First-principles data

At the r2SCAN meta-GGA level, MgCd2ZnS4 (space group P-42m, No. 111) shows a lowest zone-center optical phonon frequency (negative if imaginary) of 57.22 cm^-1.